Computed values

compound; symmetry; method; theoretical energy band gap [eV]; experiment
Tl2WO4; P-3m1; HSE; 4.43; -
Cs4TiGeO6; Cmc21; HSE; 5.38; -
Ba2AcN2Cl; Cm; HSE; 1.54; -
Li2SrSnS4; I-42m; HSE; 3.64; band gap 3.1 eV (tetragonal)
BaCeNaO6Sb; F-43m; HSE; 3.95; -
Br6SbY; R3; DD-RSH-CAM with spin-orbit coupling; 4.58; -
AlKO6Si2; I41/a; r²SCAN+rVV10; 5.46; -
LiBH4; Pnma; HSE; 8.44; -